Simulation summary

Within PBEsol, a neutral Sc-on-Ga antisite (site 1 of 6) in ScAlGa6O12 in P1 (40-atom cell, from the pure elements) (remark: doubtful: it includes the strain energy of another functional's geometry) is found to have a defect formation enthalpy ΔH_f of -4.30 eV.
A neutral tin-on-tellurium antisite defect (Sn_Te) (next to 3 Sn) in S2SnTe2Zr in P3m1 (relative to the pure elements, supercell of 24 atoms) was studied in PET-OMat-S (machine-learned potential) (remark: doubtful: it includes the strain energy of another functional's geometry), where its defect formation enthalpy ΔH_f equals 0.00 eV.
Within PBE+D4, a neutral oxygen vacancy (V_O) (site 3 of 4) in Mg5O6Zn in Cmmm (relative to the pure elements, supercell of 24 atoms) (remark: doubtful: it includes the strain energy of another functional's geometry) is found to have a defect formation enthalpy ΔH_f of 5.60 eV.
A neutral nitrogen interstitial (N_i) in N2TiZr3 in Amm2 (relative to the pure elements, supercell of 24 atoms) was studied in r²SCAN (remark: doubtful: it includes the strain energy of another functional's geometry), where its defect formation enthalpy ΔH_f equals -3.13 eV.
A neutral palladium vacancy (V_Pd) in C15 Laves phase BaPd2 (supercell of 24 atoms, under barium-rich conditions) was studied in r2SCAN+rVV10 (remark: doubtful: it includes the strain energy of another functional's geometry), where its defect formation enthalpy ΔH_f equals 0.73 eV.
Within SevenNet-l3i5 (machine-learned potential), a neutral phosphorus vacancy (V_P) in cristobalite-type boron phosphate in I-4 (relative to the pure elements, supercell of 30 atoms) is found to have a defect formation enthalpy ΔH_f of 15.19 eV.
Within PET-OMat-S+D3(BJ) (machine-learned potential), a neutral gallium-on-cadmium antisite defect (Ga_Cd) in defect chalcopyrite cadmium gallium selenide (biaxially strained by +3% in the (001) plane, supercell of 35 atoms, pure-element chemical potentials) is found to have a defect formation enthalpy ΔH_f of 0.46 eV.
A neutral oxygen vacancy (Vac_O) (site 3 of 3) in calcium metavanadate in C2/m (relative to the pure elements, supercell of 27 atoms) was studied in PW91 (remark: doubtful: it includes the strain energy of another functional's geometry), where its defect formation enthalpy ΔH_f equals 4.46 eV.
Within SevenNet-l3i5 (machine-learned potential), a neutral carbon vacancy (V_C) (site 1 of 4) in C4GeSi4Sn in Cm (relative to the pure elements, supercell of 30 atoms) is found to have a defect formation enthalpy ΔH_f of 0.35 eV.
Within r2SCAN+D3(BJ), a neutral Se-on-Te antisite (5-fold site) in Y4SeSTe4 in Imm2 (30-atom cell, from the pure elements) (remark: doubtful: it includes the strain energy of another functional's geometry) is found to have a defect formation enthalpy ΔH_f of -0.46 eV.
Within PET-OMAD-S (machine-learned potential), a neutral phosphorus-on-indium antisite defect (P_In) (site 3 of 4) in AsGa3In4P6 in Cm (relative to the pure elements, supercell of 28 atoms) is found to have a defect formation enthalpy ΔH_f of 1.75 eV.
Within PBE+rVV10L, neutral hydrogen at an interstitial site (H_i) in GaInN2 in P3m1 (relative to the pure elements, supercell of 36 atoms) (remark: doubtful: it includes the strain energy of another functional's geometry) is found to have a defect formation enthalpy ΔH_f of 1.26 eV.
Within PBE, neutral hydrogen at an interstitial site (H_i) in C5NbTa4 in C2/m (relative to the pure elements, supercell of 30 atoms) (remark: doubtful: it includes the strain energy of another functional's geometry) is found to have a defect formation enthalpy ΔH_f of 2.03 eV.
A neutral Br vacancy in CrOBr in Pmmn (24-atom cell, from the pure elements) was studied in rev-vdW-DF2, where its defect formation enthalpy ΔH_f equals 2.47 eV.
Within SevenNet-l3i5 (machine-learned potential), a neutral aluminum vacancy (V_Al) in AlCo6Nb in P4/mmm (relative to the pure elements, supercell of 32 atoms) is found to have a defect formation enthalpy ΔH_f of 2.51 eV.
A neutral H interstitial in Ga4TeSe3 in P3m1 (32-atom cell, from the pure elements) was studied in PBE+D4 (remark: doubtful: it includes the strain energy of another functional's geometry), where its defect formation enthalpy ΔH_f equals 1.67 eV.
Within PET-OMAD-S (machine-learned potential), a neutral tin vacancy (V_Sn) in Ge7Sn in I-42m (supercell of 32 atoms, under tin-rich conditions) is found to have a defect formation enthalpy ΔH_f of 2.23 eV.
Within PBE+D3, a neutral H interstitial in Ga4Se3S in P3m1 (32-atom cell, from the pure elements) (remark: doubtful: it includes the strain energy of another functional's geometry) is found to have a defect formation enthalpy ΔH_f of 1.47 eV.
A neutral titanium vacancy (V_Ti) (site 2 of 2) in GeHfO8Ti2 in Pmmm (relative to the pure elements, supercell of 36 atoms) was studied in MACE-MPA-0 (machine-learned potential), where its defect formation enthalpy ΔH_f equals 14.06 eV.
Within vdW-DF, a neutral In vacancy in calcite-type InBO3 in R-3c (40-atom cell, from the pure elements) (remark: doubtful: it includes the strain energy of another functional's geometry) is found to have a defect formation enthalpy ΔH_f of 8.96 eV.
A neutral hafnium vacancy (V_Hf) in HfOs in R-3m (32-atom supercell at +2% equibiaxial strain parallel to (111), Hf-rich growth conditions) was studied in PET-OMat-S (machine-learned potential), where its defect formation enthalpy ΔH_f equals 5.19 eV.
A neutral magnesium vacancy (V_Mg) (6-fold site) in GeMg2O6Si in Cm (relative to the pure elements, supercell of 30 atoms) was studied in SevenNet-0 (machine-learned potential), where its defect formation enthalpy ΔH_f equals 7.69 eV.
A neutral magnesium interstitial (Mg_i) in rock-salt magnesium sulfide in Fm-3m (supercell of 54 atoms, under magnesium-rich conditions) was studied in PBE+D3(BJ) (remark: doubtful: it includes the strain energy of another functional's geometry), where its defect formation enthalpy ΔH_f equals 4.69 eV.
A neutral selenium-on-germanium antisite defect (Se_Ge) in a sheet of GeSb2Se4 (relative to the pure elements, supercell of 28 atoms) was studied in rev-vdW-DF2, where its defect formation enthalpy ΔH_f equals 1.08 eV.
A neutral P-on-Ga antisite in zinc-blende GaP in F-43m (32-atom cell, Ga-rich) was studied in PET-OMat-S (machine-learned potential), where its defect formation enthalpy ΔH_f equals 3.44 eV.
Within r²SCAN, a neutral aluminum-on-molybdenum antisite defect (Al_Mo) in Al10MoNb in R-3 (relative to the pure elements, supercell of 48 atoms) is found to have a defect formation enthalpy ΔH_f of 2.49 eV.
A neutral molybdenum vacancy (V_Mo) (site 1 of 2) in molybdenum mononitride in P63/mmc (supercell of 32 atoms, under nitrogen-rich conditions) was studied in PBE, where its defect formation enthalpy ΔH_f equals 0.20 eV.
A neutral selenium vacancy (V_Se) (site 2 of 2) in Mn6Se5Te in R32 (relative to the pure elements, supercell of 24 atoms) was studied in PET-OMat-S (machine-learned potential), where its defect formation enthalpy ΔH_f equals 2.57 eV.
Within r²SCAN, a neutral nitrogen vacancy (V_N) (site 3 of 8) in Ge3N8Si2Sn in Pm (relative to the pure elements, supercell of 42 atoms) is found to have a defect formation enthalpy ΔH_f of 4.63 eV.
A neutral tungsten-on-tellurium antisite defect (W_Te) (site 1 of 3) in MoSTe3W in P-3m1 (relative to the pure elements, supercell of 36 atoms) was studied in rev-vdW-DF2 (remark: doubtful), where its defect formation enthalpy ΔH_f equals 4.21 eV.
Within r²SCAN, a neutral Mg vacancy in RbMgBO3 in P63/mmc (36-atom cell, from the pure elements) is found to have a defect formation enthalpy ΔH_f of 5.77 eV.
A neutral palladium vacancy (V_Pd) in Ge2Pd2Sr in I4/mmm (relative to the pure elements, supercell of 25 atoms) was studied in PBEsol, where its defect formation enthalpy ΔH_f equals 1.54 eV.